{"formula": "NiCo₆Ge", "sg": "P6̄m2, no. 187", "xc": "DFT (LDA)", "electronic density of states near the Fermi level (within about 0.2 eV) [states/eV per atom]": 1.236, "spin polarization ratio near the Fermi energy [%]": -61.00, "Hill shear modulus [GPa]": 95.91, "VRH-averaged elastic modulus E [GPa]": 255.4, "second-order elastic constant C11 [GPa]": 387.7, "second-order elastic constant C12 [GPa]": 212.0}
{"formula": "W₃Pt", "sg": "Pm3̄n, no. 223", "case": "+2% (001) biaxial strain", "xc": "DFT (LDA)", "electronic density of states near the Fermi level (within about 0.2 eV) [states/eV per atom]": 0.946}
{"formula": "Hf₂TiTe₆", "sg": "C2/m, no. 12", "case": "-1% (100) biaxial strain", "xc": "rev-vdW-DF2", "electronic density of states near the Fermi level (within about 0.2 eV) [states/eV per atom]": 0.355, "elastic strain energy [meV per atom]": 0.960, "average of the two in-plane principal stresses (tension taken as positive) [GPa]": -0.507}
{"formula": "Ti2Ir3Ni2Al3", "sg": "P4mm", "xc": "PBEsol+SOC", "electronic density of states near the Fermi level (within about 0.2 eV) [states/eV per atom]": 0.686}
{"formula": "Ti₂Nb₃Ru₅", "sg": "P4/mmm, no. 123", "case": "strained +1.5% in shear between [001] and [110]", "xc": "DFT-HSE06", "electronic density of states near the Fermi level (within about 0.2 eV) [states/eV per atom]": 0.684, "elastic strain energy [meV per atom]": 0.894, "σ_shear [GPa]": 1.216}
{"formula": "Sr₂CdGeN", "sg": "P2₁/m, no. 11", "case": "(001) biaxial strain, ε∥ = -3%, ε⊥ = 0", "xc": "r2SCAN+D3(BJ)", "electronic density of states near the Fermi level (within about 0.2 eV) [states/eV per atom]": 0.409, "average of the two in-plane principal stresses (tension taken as positive) [GPa]": -4.398}
{"formula": "In₄N₂PAs", "sg": "Cm, no. 8", "xc": "DFT-PBEsol", "electronic density of states near the Fermi level (within about 0.2 eV) [states/eV per atom]": 0.168}
{"formula": "Au₃Sb", "sg": "Pm3̄m, no. 221", "xc": "DFT-PBEsol", "electronic density of states near the Fermi level (within about 0.2 eV) [states/eV per atom]": 0.308, "average vF [10⁵ m/s]": 10.05}
{"formula": "Li7Al3", "sg": "C2/m", "xc": "DFT-PBEsol", "remark": "doubtful", "electronic density of states near the Fermi level (within about 0.2 eV) [states/eV per atom]": 0.280}
{"formula": "Ga₃AlBSb₅", "sg": "R3m, no. 160", "xc": "DFT-r2SCAN", "electronic density of states near the Fermi level (within about 0.2 eV) [states/eV per atom]": 0.030, "Hill shear modulus [GPa]": 36.65, "VRH-averaged elastic modulus E [GPa]": 91.03, "second-order elastic constant C11 [GPa]": 107.9, "second-order elastic constant C12 [GPa]": 34.47, "second-order elastic constant C13 [GPa]": 28.61}
{"formula": "Ta₅Mn₄Co", "sg": "P4/mmm, no. 123", "case": "16 GPa", "xc": "DFT (LDA)", "electronic density of states near the Fermi level (within about 0.2 eV) [states/eV per atom]": 0.557, "spin polarization ratio near the Fermi energy [%]": 11.97, "max. atomic spin moment ms [μB]": 0.692}
{"formula": "Al4Sb3Se", "sg": "Cmmm", "case": "on the lattice of Sc4Sb3Se", "xc": "WC", "electronic density of states near the Fermi level (within about 0.2 eV) [states/eV per atom]": 0.471}
{"formula": "AlB₂", "sg": "P6/mmm, no. 191", "case": "strained +2.4% in shear between [112̄0] and [11̄00]", "xc": "DFT-HSE06", "electronic density of states near the Fermi level (within about 0.2 eV) [states/eV per atom]": 0.107}
{"formula": "ZrNbCr2Ge2", "sg": "P4mm", "xc": "DFT (LDA)", "electronic density of states near the Fermi level (within about 0.2 eV) [states/eV per atom]": 1.221, "spin polarization ratio near the Fermi energy [%]": 23.01, "max. atomic spin moment ms [μB]": 0.279}
{"formula": "Nb5CuAl4", "sg": "P4/mmm", "case": "+0.8% biaxial strain in the (110) plane", "xc": "DFT-r2SCAN", "electronic density of states near the Fermi level (within about 0.2 eV) [states/eV per atom]": 0.551, "elastic strain energy [meV per atom]": 0.312, "average of the two in-plane principal stresses (tension taken as positive) [GPa]": 0.467}
{"formula": "PdPt2Al", "sg": "P4/mmm", "xc": "OFR2", "electronic density of states near the Fermi level (within about 0.2 eV) [states/eV per atom]": 0.750, "average vF [10⁵ m/s]": 3.834}
{"formula": "MnFe₃PtNi₃", "sg": "Imm2, no. 44", "xc": "vdW-DF2", "electronic density of states near the Fermi level (within about 0.2 eV) [states/eV per atom]": 1.058, "spin polarization ratio near the Fermi energy [%]": -12.97, "max. atomic spin moment ms [μB]": 2.903}
{"formula": "Zr₂Al₃", "sg": "Fdd2, no. 43", "case": "-3% (001) biaxial strain", "xc": "DFT-PBEsol", "electronic density of states near the Fermi level (within about 0.2 eV) [states/eV per atom]": 0.542, "elastic strain energy [meV per atom]": 26.62, "average of the two in-plane principal stresses (tension taken as positive) [GPa]": -8.152}
{"formula": "Ta₂Co", "sg": "I4/mcm, no. 140", "xc": "mTASK", "remark": "doubtful: the average over energy may be far from the value at the Fermi level itself, and can even change the other way", "electronic density of states near the Fermi level (within about 0.2 eV) [states/eV per atom]": 0.782}
{"formula": "TaAg₂", "sg": "P6₄22, no. 181", "xc": "DFT-PBEsol", "electronic density of states near the Fermi level (within about 0.2 eV) [states/eV per atom]": 0.637}
{"formula": "Pd4CoNi4", "sg": "I4/mmm", "xc": "HSE12s", "electronic density of states near the Fermi level (within about 0.2 eV) [states/eV per atom]": 0.251, "spin polarization ratio near the Fermi energy [%]": -20.49, "max. atomic spin moment ms [μB]": 2.572}
{"formula": "BaAgCuBi₂", "sg": "P4/nmm, no. 129", "xc": "MS0", "electronic density of states near the Fermi level (within about 0.2 eV) [states/eV per atom]": 0.369}
{"formula": "Ti₂Co₃NiSiGe₃", "sg": "P1, no. 1", "case": "uniaxial ε_[100] = +2%, ε⊥ = 0", "xc": "DFT-r2SCAN", "electronic density of states near the Fermi level (within about 0.2 eV) [states/eV per atom]": 0.729, "elastic strain energy [meV per atom]": 4.565, "longitudinal stress in uniaxial tension (+) or compression (−) [GPa]": 5.137}
{"formula": "HgSnBi₂", "sg": "P4/mmm, no. 123", "xc": "DFT-r2SCAN", "remark": "doubtful", "electronic density of states near the Fermi level (within about 0.2 eV) [states/eV per atom]": 0.490, "average vF [10⁵ m/s]": 8.409}